r²SCAN gives MnRu3 (space group Pmmn) a longest Mn–neighbour distance in the first coordination sphere of 2.705 Å.

r²SCAN gives MnAl<sub>6</sub> (space group No. 63) (ε_[001] = -1.5%, uniaxial) a longest Mn–neighbour distance in the first coordination sphere of 2.625 Å and an average transverse strain of 0.387 %.